First-principles data

[HSE06] interstitial C in a stack of amorphous Al₂O₃ between Mo(110) electrodes with 6.2 more O per nm², site: outer electrode plane at interface 1, sheet concentration: 8.9×10¹³/cm² (remark: one site in one model): Bader charge of the C atom = -1.47 e
[r²SCAN] Si2ON2 in Cmc21, C on Si's site: Bader charge of the C atom (defect charge 0) = 1.46 e, Bader charge of the C atom (defect charge -2) = 0.59 e
[r2SCAN+rVV10] α-tin monoxide in P4/nmm, O-site C (C_O): Bader charge of the C atom (defect charge -1) = -1.58 e, Bader charge of the C atom (defect charge -2) = -1.66 e
[r²SCAN] monoclinic zirconia in P2₁/c, Zr-site C (C_Zr): Bader charge of the C atom (defect charge 0) = 2.35 e, Bader charge of the C atom (defect charge -1) = 1.71 e, Bader charge of the C atom (defect charge -2) = 1.22 e
[r²SCAN] ferroelectric LiNbO3 in R3c, C on Nb's site: Bader charge of the C atom (defect charge +3) = 2.32 e, Bader charge of the C atom (defect charge -1) = 2.31 e
[r²SCAN] magnesium oxide in Fm3̄m, interstitial C atom (Cᵢ) (remark: this charge state isn't settled): Bader charge of the C atom (defect charge +4) = 1.83 e, Bader charge of the C atom (defect charge +1) = 0.28 e, Bader charge of the C atom (defect charge 0) = -0.34 e, Bader charge of the C atom (defect charge -1) = -1.07 e, Bader charge of the C atom (defect charge -2) = -1.78 e
[HSE06] C adatom on a freestanding 2H-WS₂ monolayer (remark: the same atoms are lower as another defect; such sites, shapes and spins missed their lab check): Bader charge of the C atom (charge +1) = -0.97 e, distance from the C atom to its nearest neighbour, S (charge 0) = 1.63 Å, height of the C atom above the sheet's outer atomic plane (charge 0) = 0.18 Å, Bader charge of the C atom (charge 0) = -0.76 e, net spin moment (charge -1) = 1 μB, distance from the C atom to its nearest neighbour, S (charge -1) = 1.62 Å
[r2SCAN+rVV10] 3R-MoS2 in R3m, interstitial C: Bader charge of the C atom (defect charge 0) = -1.12 e
[r²SCAN] rhombohedral lanthanum aluminate, Al-site C (C_Al): Bader charge of the C atom (defect charge +1) = 2.34 e, Bader charge of the C atom (defect charge 0) = 1.65 e, Bader charge of the C atom (defect charge -1) = 1.17 e
[r2SCAN+rVV10] arsenic triselenide in C2/m, interstitial C atom (Cᵢ): Bader charge of the C atom (defect charge +2) = -0.65 e, Bader charge of the C atom (defect charge -2) = -1.04 e
[r2SCAN+rVV10] h-boron nitride in P6₃/mmc, interstitial C atom (Cᵢ): Bader charge of the C atom (defect charge +2) = 0.50 e, Bader charge of the C atom (defect charge +1) = -0.06 e, Bader charge of the C atom (defect charge -1) = -1.05 e, Bader charge of the C atom (defect charge -2) = -1.85 e
[GGA-PBEsol] interstitial C in a stack of amorphous SiO₂ between Mo(110) electrodes with 1.8 more O per nm², site: outer electrode plane at interface 1, sheet concentration: 8.9×10¹³/cm² (remark: one site in one model): Bader charge of the C atom = -1.32 e
[GGA-PBEsol] C replacing N in the TiN(001)/m-HfO₂(010)/TiN(001) MIM stack, outermost electrode layer at interface 1, site coordinated by 5 Ti, 9.4×10¹³ cm⁻² (remark: one site in one model): Bader charge of the C atom = -1.66 e
[LAK] C on O's site in a stack of orthorhombic Hf0.5Zr0.5O2 between W(001) electrodes with 6.0 more O per nm², topmost electrode plane facing the oxide at interface 1, 1 W + 2 Zr ligands, N_s = 7.5×10¹³ cm⁻² (remark: one site in one model; the defect moves or rebonds away from this site): Bader charge of the C atom = -1.57 e
[r2SCAN+rVV10] cadmoselite (cadmium selenide), Cd-site C (C_Cd) (remark: this charge state isn't settled): Bader charge of the C atom (defect charge +2) = -0.39 e, Bader charge of the C atom (defect charge 0) = -0.15 e
[r²SCAN] α-quartz silica, Si-site C (C_Si): Bader charge of the C atom (defect charge 0) = 2.33 e, Bader charge of the C atom (defect charge -2) = 1.10 e
[r²SCAN] ZB gallium arsenide, interstitial C atom (Cᵢ) (remark: this charge state isn't settled): Bader charge of the C atom (defect charge 0) = -1.18 e
[r2SCAN+rVV10] ordered In₀.₇₅Al₀.₂₅As in P4̄3m, In-site C (C_In), ordered alloy: Bader charge of the C atom (defect charge +1) = -0.82 e, Bader charge of the C atom (defect charge 0) = -0.71 e
[r²SCAN] w-indium nitride, interstitial C atom (Cᵢ): Bader charge of the C atom (defect charge +4) = 1.56 e
[r2SCAN+rVV10] 2H-molybdenum diselenide, Se-site C (C_Se): Bader charge of the C atom (defect charge 0) = -0.97 e, Bader charge of the C atom (defect charge -1) = -1.02 e
[r²SCAN] ordered In₀.₁₂₅Al₀.₈₇₅N in Cm, interstitial C atom (Cᵢ), ordered alloy: Bader charge of the C atom (defect charge +4) = 1.20 e, Bader charge of the C atom (defect charge +2) = 0.61 e, Bader charge of the C atom (defect charge +1) = -0.18 e, Bader charge of the C atom (defect charge 0) = -0.84 e, Bader charge of the C atom (defect charge -1) = -1.52 e, Bader charge of the C atom (defect charge -2) = -2.02 e
[r2SCAN+rVV10] zinc-blende gallium antimonide in F4̄3m, Ga-site C (C_Ga): Bader charge of the C atom (defect charge 0) = -1.00 e, Bader charge of the C atom (defect charge -1) = -0.95 e
[r2SCAN+rVV10] bare InN(101̄0), neutral C atom on N's site, A = 1.61 nm² per surface cell: Bader charge of the C atom (in the top atomic layer) = -1.13 e, Bader charge of the C atom (in the second atomic layer) = -1.38 e, Bader charge of the C atom (in the third atomic layer) = -1.37 e, Bader charge of the C atom (in the fourth atomic layer) = -1.40 e, Bader charge of the C atom (in the sixth atomic layer) = -1.37 e
[r²SCAN] alpha-aluminum fluoride in R3̄c, Al-site C (C_Al): Bader charge of the C atom (defect charge +1) = 2.64 e, Bader charge of the C atom (defect charge 0) = 2.00 e, Bader charge of the C atom (defect charge -1) = 1.18 e, Bader charge of the C atom (defect charge -2) = 0.66 e, Bader charge of the C atom (defect charge -3) = -0.08 e